Calculated properties

At the r²SCAN+rVV10 level, PuCu$_{2}$Br$_{8}$ (No. 12) shows an exfoliation energy per unit area of 10.6 meV/Å², an energy per atom required to isolate a layer from the bulk of 64 meV per atom and an ionization potential (IP) of the isolated layer of 6.58 eV.